Simulation summary

surface-bound CH₃CH(CH₃)NCHCH₃ on aluminum-terminated θ-CuAl₂(001)
functional: rev-vdW-DF2
adsorption-induced change in zero-point energy: 0.03 eV
net charge of the adsorbed species by Bader analysis: -1.63 e
adsorption-induced work function shift Δφ for a surface area of 1.46 nm² per adsorbate: -0.38 eV
highest harmonic wavenumber of the adsorbate: 3039 1/cm

alpha-quartz SiO₂ (P3₂21, No. 154), phosphorus dopant on a silicon site, charge 0, spin 1/2, about C2 symmetry, nucleus: Si with 4 O at 1.60 to 1.62 Å, 4.5 Å from the atom with the most spin, mean of 2 alike
functional: PBEsol on HSE06 geometries
remark: this charge is never the stable one
net unpaired spin inside the atomic Voronoi polyhedron: 0.000 electrons

beta-Ga2O3 (C2/m), interstitial N, in its lowest form at each charge
functional: r²SCAN
remark: not checked against measurements
minimum eigenvalue of the elastic dipole tensor P(q = -1), electron chemical potential at the VBM (positive for a defect that expands the host): 6.5 eV
middle principal elastic dipole moment at charge -1, Fermi level at VBM (sign convention: positive expands the crystal): 9.6 eV
elastic dipole tensor, max. principal value (q = -1, EF at VBM, > 0 for expansion): 17.6 eV

CH2N adsorbed on Si-terminated ZrSi2(021) (axes c < a < b)
functional: r2SCAN+rVV10//rev-vdW-DF2
remark: the same calculation in rev-vdW-DF2 missed its lab check
ΔEf (vs. CH₄(g), NH₃(g), H₂(g)): 0.90 eV

amorphous InGaZnO₄, O atom (neighbours Ga at 1.86 Å (which has 5 O), Zn at 1.97 Å (4 O), Zn at 2.14 Å (5 O), In at 2.20 Å (5 O)), sample 6, generated by quenching, no defect introduced
functional: r2SCAN ΔSCF
remark: not checked against measurements; a learned potential made the glass
O 1s binding energy relative to the average for oxygen in the defect-free film: 0.04 eV

freestanding MgO thin film with (100) surfaces and 8 cation layers derived from the Fm-3m rocksalt structure, cell: 2×2, cell area: 35 Å², HF uptake: 4 per face per cell
functional: r2SCAN+rVV10
remark: not checked against measurements; it may have no barrier to the lower form; only metastable
surface stress f along the 5.92 Å cell axis (f > 0 for tension): -0.49 N/m
transverse surface stress (90° to the 5.92 Å cell axis, tensile > 0): 1.02 N/m
magnitude of the surface stress fxy (x along the 5.92 Å cell edge): 0.31 N/m

O vacancy near the amorphous HfO₂/amorphous InGaZn₄O₇ interface, site in the amorphous InGaZn₄O₇ film, 1.8 Å off interface 1, bonds to 1 gallium, 1 indium and 2 zinc
functional: HISS
remark: one site in one model; one charge is only metastable; the glass itself may hold the carrier; not converged with the cell's size; a lower structure may be missing; the same calculation in HSE06 missed its lab check
(+2/0) charge transition level above the a-InGaZn₄O₇ VBM: 3.75 eV

Mo(C₂H₅)F₃* fragmentation step giving MoF₃* + C₂H₅* on an Mo(110) slab
functional: harmonic transition-state theory on rev-vdW-DF2
remark: this method missed its lab check on barriers
log10(kf/s⁻¹) at 200 °C: 8.3
log10(kf/s⁻¹) at 300 °C: 9.2
log10(kf/s⁻¹) at 400 °C: 9.8
log10 of the reverse rate coefficient in s⁻¹ per surface site at 300 °C, for unit coverages of the reacting species: 6.5